Simulation summary

With hybrid DFT (HSE06), we obtain for Ga substituting for Zn (site 2 of 4) in HgZn2SSe2 (Pm) (1 in 8) a calculated max. energy gap near EF of 0.875 eV and a calculated gap between the highest occupied and lowest unoccupied levels of 0.000 eV.
Calculations on Zn2STe (R3m) with DFT-PBEsol yield a calculated max. energy gap near EF of 0.271 eV and a calculated gap between the highest occupied and lowest unoccupied levels of 0.271 eV. Measurements on ZnS0.5Te0.5 (alloy) find a band gap of 2.36 eV.
Calculations on neutral Cu on the Sn site in CuSn2GaO4 (C2/m) (32-atom cell) with hybrid DFT (HSE06) (remark: doubtful) yield a calculated max. energy gap near EF of 1.260 eV.
Calculations on a neutral As-on-P antisite in Sr3Ca3As4P2 (P-62m) (36-atom cell) with HLE16 yield a calculated max. energy gap near EF of 0.583 eV and a calculated gap between the highest occupied and lowest unoccupied levels of 0.583 eV.
With B1WC, we obtain for a neutral vacancy on the Ba sublattice (3-fold site) in Ba2GaSnP (P-1) (30-atom cell) (remark: doubtful: a hybrid seldom loses a moment, so this one has probably kept a false state from its start) a calculated max. energy gap near EF of 0.275 eV, a calculated gap between the highest occupied and lowest unoccupied levels of 0.000 eV, a total spin moment ms of the cell of 0.009 μ_B and a largest single-site spin moment (m_max) of 0.009 μ_B.
Calculations on a neutral vacancy on the Ga sublattice (site 1 of 3) in Ga3AlP2As2 (Pm) (32-atom cell) with DFT-PBEsol (remark: doubtful: the moment doesn't fit the electron count, so bands are partly filled on this k-mesh) yield a calculated max. energy gap near EF of 0.943 eV and a calculated gap between the highest occupied and lowest unoccupied levels of 0.000 eV.
With hybrid DFT (HSE06), we obtain for La3VAlS7 (P63) (remark: not the ground state) a calculated max. energy gap near EF of 1.965 eV, a calculated gap between the highest occupied and lowest unoccupied levels of 1.965 eV and a largest single-site spin moment (m_max) of 2.517 μ_B.
Calculations on a Pb-for-Al substitution (site 3 of 7) in Al7P2AsSb4 (R3m) (1 in 28) with LC-ωPBE (remark: doubtful) yield a calculated max. energy gap near EF of 0.827 eV, a total spin moment ms of the cell of 0.000 μ_B and a largest single-site spin moment (m_max) of 0.021 μ_B.